Simulation summary

At the RPBE//rev-vdW-DF2 level, C2 adsorbed on N-terminated ε-TaN(10-11) (remark: the same calculation in rev-vdW-DF2 missed its lab check) shows a formation energy (reference species: CH₄(g), H₂(g)) of 3.04 eV. According to transition-state theory on r2SCAN-D4//PBE0-D3(BJ), the gas-phase reaction Mg(NEtMe)2 → MgH(NEtMe) + MeN=CHMe (remark: not checked against measurements; the saddle lies below the separated products) has a log10 of the first-order rate coefficient at the high-pressure limit, in s⁻¹, at 200 °C of 1.5, a log10 of the first-order rate coefficient at the high-pressure limit, in s⁻¹, at 300 °C of 3.7 and a log10 of the first-order rate coefficient at the high-pressure limit, in s⁻¹, at 400 °C of 5.2.